Simulation summary

r2SCAN+rVV10 predicts that the etch step (*O)3Si(OH) + HF(g) + NH3(g) → (*O)3SiF + H2O(g) + NH3(g) (HF replacing OH, with NH3 as the proton's relay) on α-quartz SiO$_2$(10$\bar{1}$0) at 7.6 vicinal silanol groups/nm² (periodic slab with a lateral area of 1.31 nm²) (remark: the saddle covers only a later part of the step) has a lower bound on the transition state's imaginary frequency of 263 cm-1.